Computed values

DFT-PBEsol gives Sr$_2$TiZnO$_6$ (P4/mmm, tetragonal) a density of states within about 0.2 eV of the Fermi level of 0.690 states/eV per atom. revTPSS gives Re2S3Se (P3m1) a density of states within about 0.2 eV of the Fermi level of 0.748 states/eV per atom. r2SCAN+D3(BJ) predicts that Ca (Im-3m) has a density of states within about 0.2 eV of the Fermi level of 1.420 states/eV per atom, a resistivity times mean free path, ρλ (mean over directions) of 10.74 10⁻¹⁶ Ω m² and an energy relative to the fcc structure of 14.16 meV/atom. LAK gives BaTaO$_3$ (Pm$\bar{3}$m, cubic) a density of states within about 0.2 eV of the Fermi level of 0.255 states/eV per atom.